Simulation summary

## Y3ZnGa2 in P-3m1
DFT-r2SCAN results
L* value: 81
CIELAB a*: 1
b* coordinate in CIELAB colour space: -1
C* (CIELAB color): 2

## CdI2-type nickel(IV) oxide
r2SCAN+U+rVV10 results
hole effective mass mh* in the (001) plane: 2.7 m0
hole mass parallel to the c-axis: 2.7 m0

## monoclinic Cs6ZnFeO5 in No. 8
r2SCAN+U+rVV10 results
critical temperature for antiferromagnetic order: 0.75 K
mean-field transition temperature TMF: 1.8 K
θCW: -1.8 K
spin wave (SW) bandwidth WSW: 0.23 meV
max. magnon speed: 0.19 km s⁻¹

## monoclinic Cd2As3At in No. 15
r2SCAN+rVV10 results
distance to the convex hull: 0.0 meV atom⁻¹
theoretical density: 6.75 g/cc
formation enthalpy with spin-orbit coupling: -0.216 eV/atom

## LiGdPo2 in R-3m
r2SCAN+rVV10 results
mean Bader effective charge QB of Li: 0.90 e
mean Bader effective charge QB of Gd: 1.68 e
mean Bader effective charge QB of Po: -1.29 e

## orthorhombic CaYAgTeSe2 in No. 63
r2SCAN+rVV10 results
hydrostatic pressure coefficient of the energy gap: 3.4 meV/GPa
calculated dE_g/d ln V: -0.15 eV
calculated dE_g^dir/d ln V: -0.18 eV
bulk modulus: 43.3 GPa

## hexagonal YbCuBi in No. 194
DFT-r2SCAN results
formation enthalpy: -0.5 eV/atom

## PbAcInCl6 in P42nm
r2SCAN+rVV10 results
principal EFG component Vzz at the Pb site: 4.73 ×10²¹ V/m²
ηQ(Pb): 0.98
principal EFG component Vzz at the In site: 1.83 ×10²¹ V/m²
ηQ(In): 0.27
In NQCC (absolute value): 34.1 MHz
max. NQR freq. (In): 5.65 MHz

## monoclinic Co5Ir2 in No. 12
DFT-r2SCAN results
bulk resistivity times mean free path along the axis where the product is largest: 9.10 ×10⁻¹⁶ Ω m²
degree of transport spin polarisation: 1 %

## triclinic IrTeSe2 in No. 1
DFT-r2SCAN results
formation enthalpy: -0.2 eV/atom

## Rb2LiYF6 in Fm-3m
r2SCAN + SOC results
energy separation of the spin-split valence bands: 0.00 meV
k-linear spin-splitting coefficient of the valence band: 0.00 eV Å
CB spin splitting: 0.00 meV
conduction band spin splitting parameter αc: 0.00 eV Å

## cubic Nb6RuPd in No. 200
DFT-r2SCAN results
optical dielectric constant (real part, 633 nm): -12
imaginary part of the dielectric function at 633 nm: 37

## monoclinic PtIr2(NH3)10Cl10 in No. 12
r2SCAN+rVV10 results
hole effective mass mh* at 3° from [100]: 6.7 m0
hole eff. mass (b direction): 12 m0
hole effective mass mh* at 3° from the (001) normal: 24 m0

## tetragonal Y3Mn2N6 in No. 139
DFT-r2SCAN results
nearest-neighbour Mn–N distance: 1.78 Å
nearest-neighbour Y–N distance: 2.31 Å

## tetragonal Mg3Au13 in No. 99
DFT-r2SCAN results
mean Bader effective charge QB of Mg: 1.65 e
mean Bader effective charge QB of Au: -0.38 e

## triclinic Ba2Cu7(AsO4)6 in No. 2
DFT-r2SCAN results
magnetic polarization J: 0.023 T

## monoclinic Hf2NiGe2 in No. 12
DFT-r2SCAN results
volume: 16 Å³ per atom

## tetragonal Ta5W4Cr in No. 123
DFT-r2SCAN results
net magnetization: 0.1 μ_B/atom

## orthorhombic Sr2TbCu2GaO7 in No. 46
DFT-r2SCAN results
volume: 13 Å³ per atom

## Tb2Co3Si5 in Ibam
DFT-r2SCAN results
formation enthalpy: -0.7 eV/atom

## erbium nickelate perovskite in No. 14
r2SCAN+U results
formation enthalpy: -2.6 eV/atom

## monoclinic bismuth iron oxide in No. 15
r2SCAN+U results
stiffness coefficient c11: 223 GPa
stiffness coefficient c12: 57.4 GPa
stiffness coefficient c13: 98.1 GPa
stiffness coefficient c22: 175 GPa
stiffness coefficient c23: 62.1 GPa
stiffness coefficient c33: 257 GPa

## orthorhombic Sr3Ag3Zn2 in No. 63
DFT-r2SCAN results
formation enthalpy: -0.3 eV/atom

## tetragonal Y2Cu4AlGe3 in No. 115
DFT-r2SCAN results
principal EFG component Vzz at the Y site: 4.04 ×10²¹ V/m²
ηQ(Y): 0.71
principal EFG component Vzz at the Al site: -2.69 ×10²¹ V/m²
ηQ(Al): 0.00
Al NQCC (absolute value): 9.55 MHz
max. NQR freq. (Al): 2.86 MHz

## CsK2NpO5 in Immm
DFT-r2SCAN results
hole eff. mass (b direction): 3.7 m0
a-axis hole effective mass: 3.8 m0
hole mass parallel to the c-axis: 4.5 m0

## HfPd5Al in P4/mmm
DFT-r2SCAN results
nearest-neighbour Pd–Al distance: 2.50 Å
nearest-neighbour Hf–Pd distance: 2.81 Å
first-neighbor distance r(Pd–Pd): 2.81 Å

## Mg6ZnGa2 in Immm
DFT-r2SCAN results
bulk resistivity times mean free path along the axis where the product is largest: 16.6 ×10⁻¹⁶ Ω m²

## Cs4PuCl6 in Cmce
r2SCAN+U results
μ_Pu: 5.50 Bohr magnetons

## triclinic Sr8Rh2Pd in No. 2
DFT-r2SCAN results
4d-projected local density of states at the Fermi level per eV per strontium atom: 0.46
4d-projected local density of states at the Fermi level per eV per rhodium atom: 0.41
4d-projected local density of states at the Fermi level per eV per palladium atom: 0.037

## trigonal La3Ag2Ga in No. 164
DFT-r2SCAN results
bulk resistivity times mean free path along the axis where the product is largest: 25.0 ×10⁻¹⁶ Ω m²
degree of transport spin polarisation: -18 %

## rhombohedral Zr2TaMo3 in No. 166
DFT-r2SCAN results
intraband plasma frequency: 4.53 eV
root mean square (RMS) electron velocity on the Fermi surface: 4.91 ×10⁵ m/s
figure of merit ρ0λ: 13.0 ×10⁻¹⁶ Ω m²
minimum unscreened plasma frequency: 4.00 eV
maximum plasma frequency: 4.78 eV
ρ0λ along the best axis: 11.9 ×10⁻¹⁶ Ω m²

## Sc2SbO in Pmmn
DFT-r2SCAN results
optical dielectric constant (real part, 633 nm): 5.6
imaginary part of the dielectric function at 633 nm: 9.1